Simulation summary

LuNiSn (space group Pnma), r2SCAN structure, axes b < a < c by PBEsol + Boltzmann transport with a constant relaxation time (remark: the same calculation in r2SCAN missed its lab check on Hall coefficients for a constant mean free path) => low-field Hall coefficient R_0 for H ∥ a at T = 295 K 6.83 ×10⁻¹⁰ m³/C, ordinary Hall coefficient for B ∥ b and ω_cτ ≪ 1 at 295 K (R_H < 0 for electrons) 0.072 ×10⁻¹⁰ m³/C, ordinary Hall resistivity per unit field ρ_H/B at 295 K for weak B along c (negative for electron-like conduction) 2.98 ×10⁻¹⁰ m³/C, orientationally averaged weak-field ordinary Hall coefficient at 295 K 3.29 ×10⁻¹⁰ m³/C